According to r2SCAN meta-GGA, Ti5Pd4Cu (space group Pmmm) has a cell volume per atom of 15.2 Å³ per atom.